compound & space group & case & method & remark & surface energy σ [J m⁻²] \\
\hline
Ni3S8 & R-3 & (10-11) surface & r2SCAN+rVV10 & - & 0.62 \\
Zn4SeS3 & P-43m & (110) surface & r²SCAN & - & 0.51 \\
Mo9O26 & P2/c & (100) surface & r²SCAN & - & 1.03 \\
LaFe2Si2 (lanthanum iron silicide) & I4/mmm, #139 & (105) facet & r²SCAN & - & 1.42 \\
Nb5N6 (niobium nitride) & P63/mcm, #193 & (11-21) facet & r²SCAN & - & 2.27 \\
NbW4 intermetallic & C2/m, #12 & (310) facet & r²SCAN & - & 3.51 \\
Ge1 K2 Te4(110) slab & P21/c, #14 & - & r2SCAN+rVV10 & - & 0.24 \\
Ho3AlC3 & Pmma & (201) surface & r2SCAN+rVV10 & - & 1.82 \\
MnSnI4 (manganese tin iodide) & C2/m, #12 & (310) facet & r2SCAN+rVV10 & - & 0.20 \\
HfZr5N5 (hafnium zirconium nitride) & C2/m, #12 & (101) facet & GGA-PBEsol & - & 1.73 \\
Ge1 O6 Te1 Zn1(0001) slab & P312, #149 & - & r²SCAN & - & 0.60 \\
Fe3Al2Ge (iron aluminum germanide) & P63/mmc, #194 & (10-10) facet & r²SCAN & - & 1.69 \\
Rh2Si & Pnma & (210) surface & r²SCAN & - & 1.95 \\
TaVW & I4mm & (105) surface & r²SCAN & - & 3.01 \\
Ga3AsTe3 & Cm & (010) surface & r2SCAN+rVV10 & - & 0.50 \\
Ca2Ni3O8 (calcium nickel oxide) & C2/m, #12 & (31-1) facet, no spin & r2SCAN+rVV10 & - & 1.27 \\
Ba2Ge5Si3O18 & P-6 & (0001) surface & r²SCAN & may be polar & 1.39 \\
Mn2Co3Al intermetallic & Cmmm, #65 & (100) facet & RPBE & - & 2.17 \\
As3 Cd2 Ge2 P1(310) slab & C2, #5 & - & r2SCAN+rVV10 & - & 0.79 \\
Nb3SnH (niobium tin hydride) & Ama2, #40 & (013) facet & r²SCAN & - & 2.08 \\
alacranite (As8S9) & P2/c, #13 & (010) facet & r2SCAN+rVV10 & - & 0.21 \\
Mg2RuZn3 & R-3m & (21-31) surface & r²SCAN & - & 1.39 \\
Ce1 Ge1 Rh2 Si1(001) slab & I4mm, #107 & - & r²SCAN & - & 1.31 \\
ThCo3Si2 (thorium cobalt silicide) & P6/mmm, #191 & (11-21) facet & r²SCAN & - & 1.75 \\